Ta8InTe in P4/mmm was studied in r2SCAN+rVV10, where its ρ equals 14.04 g cm⁻³, its E$_{hull}$ (compound itself excluded from the hull) equals 38 meV atom⁻¹, its energy of cohesion equals 7.24 eV atom⁻¹ and its density of states at the Fermi level equals 0.75 per eV per atom.
BaCH4 in Pnma was studied in DFT-r2SCAN, where its ΔH$_f$ equals -0.32 eV atom⁻¹.